DFT results

Cd<sub>5</sub>Te<sub>6</sub>Zn [R3], Se at the Te position (SeTe) (site 3 of 4), 1 out of 12
functional: HSE06
remark: doubtful: it includes the strain energy of another functional's geometry
substitution energy E<sub>sub</sub>: -0.32 eV

AsGe<sub>2</sub>La<sub>6</sub>Te<sub>3</sub> [P-1], neutral La-site vacancy (VLa) (next to 1 As, 2 Ge and 3 Te), 36-site supercell
functional: r2SCAN
DOS within ~0.4 eV of E<sub>F</sub>: 0.272 states/eV per atom

C<sub>2</sub>HfNTi<sub>2</sub>(110) surface [I4mm], slab thickness = 8.8 Å
functional: r2SCAN
work function φ: 3.58 eV

MoNTa [P4/nmm], Nb at the Ta position (NbTa), 1 out of 8
functional: r2SCAN
DOS within ~0.4 eV of E<sub>F</sub>: 0.264 states/eV per atom

PtRb<sub>2</sub>Te<sub>2</sub>(100) surface [Immm], slab thickness = 10.0 Å
functional: BEEF-vdW
remark: doubtful
work function φ: 3.54 eV

GaInS<sub>4</sub>Sr [I222]
functional: vdW-DF3-opt1
calculated E<sub>gap</sub>: 2.54 eV

La<sub>3</sub>N<sub>2</sub>S(11-20) surface [P-3m1], slab thickness = 7.6 Å
functional: r2SCAN
specific surface energy: 1.06 J/m2

Al<sub>5</sub>As<sub>3</sub>P<sub>2</sub>(100) surface [C2], slab thickness = 8.8 Å
functional: PBEsol
electron affinity χ: 4.49 eV

AlGaNb<sub>6</sub> [Pm-3]
functional: PBEsol
DOS within ~0.4 eV of E<sub>F</sub>: 1.243 states/eV per atom

MgPd<sub>4</sub>Sb [C2/m], neutral Mg-site vacancy (VMg), 36-site supercell
functional: PBEsol
average outward relaxation of the first-neighbor shell around the defect: -0.044 Å
largest displacement magnitude among host-lattice atoms: 0.116 Å

LaScGa2 [Fm-3m], (110) surface, 7.5 Å film
functional: HISS
DOS within ~0.2 eV of E<sub>F</sub>: 0.842 states/eV per atom

CaO2 [Pna21], (010) surface, 3.6 Å film
functional: HSE06
ionization potential (IP): 6.31 eV

Al<sub>2</sub>Pd<sub>2</sub>Zn<sub>3</sub>(100) surface [C2/m], slab thickness = 8.7 Å
functional: vdW-DF-cx
specific surface energy: 1.89 J/m2

CaNi<sub>4</sub>O<sub>8</sub> [R-3m], B at the O position (BO) (site 1 of 2), 1 out of 16
functional: r2SCAN
a: 5.789 Å
c-axis lattice parameter: 17.85 Å
average nearest-neighbor distance at the 3-coordinate dopant site: 1.377 Å
atomic volume change ΔΩ/Ω<sub>0</sub>: 11.97 %

Pb2Ti3O8 [C2/m], (110) surface, 5.3 Å film
functional: HSE06
electron affinity χ: 2.24 eV

CaRu2C2 [I4/mmm]
functional: r2SCAN+SOC
DOS within ~0.2 eV of E<sub>F</sub>: 0.359 states/eV per atom